DFT results

[r2SCAN] Ca2Pd3CuSb4 (P-4m2, No. 115): ΔHf = -0.7 eV per atom
[r2SCAN] MnGa2TeS3 (P1, No. 1): avg. spin mag. moment per Mn (own + induced) = 5 Bohr magnetons
[r²SCAN+U] CaLa3Mn4O12 (Pm, No. 6): computed band-gap energy = 0.0 eV
[r2SCAN] BaP2TeO8 (R32, No. 155): barium 5p occupation number per atom = 6.0, occupied Ba 5p band center relative to the valence band maximum = -10.75 eV, phosphorus 3p occupation number per atom = 1.1, occupied P 3p band center relative to the valence band maximum = -5.36 eV, tellurium 5s occupation number per atom = 1.8, occupied Te 5s band center relative to the valence band maximum = -8.66 eV
[r2SCAN] Ca6Pd3Cu (P21/m): NN Pd–Cu separation = 2.60 Å, closest Pd–Pd contact distance = 2.82 Å, NN Ca–Pd separation = 2.85 Å
[r²SCAN+rVV10 shifted to the HSE06 gap] C6H10Cl2N4 (P21/c, No. 14): long-wavelength limit of the optical refractive index n∞ = 2.00, electronic part of the relative permittivity (εel) = 3.98, n at 589 nm = 2.30, long-wavelength birefringence = 0.599, Δn at 589 nm = 1.084, threshold energy for direct absorption of 1 per micrometer = 2.01 eV
[r2SCAN] PdAg8Au3 (P2/m, No. 10): lightness (L*) = 89, a* (CIELAB colour) = -2, b* (CIELAB color) = 16, C* (CIELAB color) = 16
[r2SCAN] Th2Zn17-type Pr2Fe17 (R-3m): R(450 nm) = 52 %, R(550 nm) = 54 %, R(633 nm) = 54 %, R(650 nm) = 55 %